Simulation summary

Al substituting for W at the coincidence interface of tetragonal WSi₂(110) with Si-terminated 3C-SiC(111) (most stable site, one solute atom per 0.71 nm², matched at 4:9 surface cells, rotated by 0.2°, SiC strained by -1.7% and -2.5%) was studied in DFT-r2SCAN (remark: an idealized interface, with no sites tried inside the SiC), where its distance from the Al solute to the nearest Si atom equals 2.59 angstrom, its distance from the Al solute to the nearest W atom equals 3.13 angstrom, its distance from the Al solute to the nearest C atom equals 3.25 angstrom, its net Bader charge of the Al solute equals 1.78 e and its site volume of the Al solute from Voronoi tessellation equals 15.1 Å^3.